Computed values

We ran GGA-PBEsol on a neutral Va_B center (site 2 of 2) in NbTaTi2B8 (space group Pmmm) (24-atom cell) and found that its mean outward shift of the defect site's first shell of neighbours is -0.004 Å and its largest shift of a host atom is 0.040 Å.

When BiLi(110) surface (space group P4/mmm) (4.7 Å film) is calculated with WC (remark: doubtful: it includes the strain energy of another functional's geometry), the surface energy is 0.5 J/m2.